{"compound": "(0 1 0) GaFe2B2 surface", "space_group": "Cmcm, No. 63", "method": "r2SCAN", "work function φ [eV]": 4.5}
{"compound": "Ti3HfO8", "space_group": "P2/c, No. 13", "method": "r2SCAN+rVV10", "volume [Å³ per atom]": 10}